DFT results

Calculations on CsTlCo2Br8 [P-1] with r²SCAN+U+rVV10 shifted to the HSE06 gap yield a principal refractive index at 589 nm (35° from b) of 2.05, a n (λ = 589 nm, E at 20° to a) of 2.15 and a principal refractive index at 589 nm (axis inclined 52° to c) of 2.40.